Computed values

A single silver impurity atom in D019 Mn3Ge was studied in DFT-r2SCAN (remark: it replaces Ge), where its ΔH_soln (at solute saturation) equals 0.72 eV and its change in volume on solute incorporation equals 14.3 Å³ per solute atom.

Within DFT-r2SCAN, a single calcium impurity atom in molybdenum phosphide (P-6m2) (remark: it replaces Mo) is found to have a ΔH_soln (at solute saturation) of 2.77 eV and a change in volume on solute incorporation of 11.4 Å³ per solute atom.

Within DFT-r2SCAN, a single phosphorus impurity atom in Y5Pd2In4 (Pbam) (remark: it replaces Pd) is found to have a ΔH_soln (at solute saturation) of 1.44 eV and a change in volume on solute incorporation of 0.0 Å³ per solute atom.

A single tin impurity atom in Zr6RhTe2 (P-62m) was studied in DFT-r2SCAN (remark: it replaces Te), where its ΔH_soln (at solute saturation) equals -0.24 eV and its change in volume on solute incorporation equals 0.8 Å³ per solute atom.

A single scandium impurity atom in B20-type manganese monogermanide was studied in DFT-r2SCAN (remark: it replaces Mn), where its ΔH_soln (at solute saturation) equals 0.94 eV and its change in volume on solute incorporation equals 15.0 Å³ per solute atom.

A single silicon impurity atom in L21 Cu2MnAl was studied in DFT-r2SCAN (remark: it replaces Al), where its ΔH_soln (at solute saturation) equals 0.73 eV and its change in volume on solute incorporation equals -2.0 Å³ per solute atom.

A single tin impurity atom in L12 Cu3Ag was studied in DFT-r2SCAN (remark: it replaces Ag), where its ΔH_soln (at solute saturation) equals -0.04 eV and its change in volume on solute incorporation equals 4.3 Å³ per solute atom.

Within DFT-r2SCAN, a single silicon impurity atom in inverse perovskite Ti3InN (remark: it replaces In) is found to have a ΔH_soln (at solute saturation) of 1.14 eV and a change in volume on solute incorporation of -7.8 Å³ per solute atom.

Within DFT-r2SCAN, dilute B at the Ge position in TiCuGe (Pnma) is found to have a ΔH_soln (at solute saturation) of 1.46 eV and a change in volume on solute incorporation of -10.0 Å³ per solute atom.

Within DFT-r2SCAN, a single indium impurity atom in L21 Co2MnAl (remark: it replaces Al) is found to have a ΔH_soln (at solute saturation) of 0.94 eV and a change in volume on solute incorporation of 7.7 Å³ per solute atom.

Within DFT-r2SCAN, a single rhodium impurity atom in half-Heusler MnAuSb (remark: it replaces Au) is found to have a ΔH_soln (at solute saturation) of 0.21 eV and a change in volume on solute incorporation of -8.3 Å³ per solute atom.

A single cobalt impurity atom in rock salt tantalum carbide (Fm-3m) was studied in DFT-r2SCAN (remark: it replaces Ta), where its ΔH_soln (at solute saturation) equals 1.62 eV, its change in volume on solute incorporation equals -1.6 Å³ per solute atom and its magnetic moment m of the solute equals 2.0 Bohr magnetons.

A single aluminum impurity atom in Ca5Ir3O12 (P-62m) was studied in DFT-r2SCAN (remark: it replaces Ir), where its ΔH_soln (at solute saturation) equals 0.64 eV and its change in volume on solute incorporation equals -3.2 Å³ per solute atom.

Within DFT-r2SCAN, a dilute Ti solute in Hf3Ge2 (P4/mbm) (remark: it replaces Hf) is found to have a ΔH_soln (at solute saturation) of 0.37 eV and a change in volume on solute incorporation of -4.1 Å³ per solute atom.

A single tin impurity atom in L12 Cu3Au (Pm-3m) was studied in DFT-r2SCAN (remark: it replaces Au), where its ΔH_soln (at solute saturation) equals 0.57 eV and its change in volume on solute incorporation equals 4.2 Å³ per solute atom.

A dilute Mg solute on Pd's site in Pd4S (P-421c) was studied in DFT-r2SCAN, where its ΔH_soln (at solute saturation) equals 0.69 eV and its change in volume on solute incorporation equals 2.4 Å³ per solute atom.

Within DFT-r2SCAN, a dilute Al solute in ZrRh (Pnma) (remark: it replaces Zr) is found to have a ΔH_soln (at solute saturation) of 0.80 eV and a change in volume on solute incorporation of -7.0 Å³ per solute atom.

Within DFT-r2SCAN, a single lanthanum impurity atom in epsilon-AuSn2 (remark: it replaces Sn) is found to have a ΔH_soln (at solute saturation) of 1.25 eV and a change in volume on solute incorporation of 11.1 Å³ per solute atom.

Within DFT-r2SCAN, a single yttrium impurity atom in D024 ZrPd3 (P63/mmc) (remark: it replaces Zr) is found to have a ΔH_soln (at solute saturation) of -0.20 eV and a change in volume on solute incorporation of 3.8 Å³ per solute atom.

Within DFT-r2SCAN, a single phosphorus impurity atom in La2Zn6Ge3 (P-62m) (remark: it replaces Ge) is found to have a ΔH_soln (at solute saturation) of 0.77 eV and a change in volume on solute incorporation of -3.4 Å³ per solute atom.

Within DFT-r2SCAN, a single yttrium impurity atom in MoCoB (Pnma) (remark: it replaces Mo) is found to have a ΔH_soln (at solute saturation) of 2.61 eV and a change in volume on solute incorporation of 8.4 Å³ per solute atom.

A single tin impurity atom in WRu3 (P-6m2) was studied in DFT-r2SCAN (remark: it replaces Ru), where its ΔH_soln (at solute saturation) equals 0.29 eV and its change in volume on solute incorporation equals 6.0 Å³ per solute atom.

Within DFT-r2SCAN, a single gallium impurity atom in pentatitanium trisilicide (P63/mcm) (remark: it replaces Si) is found to have a ΔH_soln (at solute saturation) of 0.03 eV and a change in volume on solute incorporation of 2.6 Å³ per solute atom.

Within DFT-r2SCAN, a single strontium impurity atom in C54-titanium disilicide (remark: it replaces Ti) is found to have a ΔH_soln (at solute saturation) of 5.48 eV and a change in volume on solute incorporation of 23.7 Å³ per solute atom.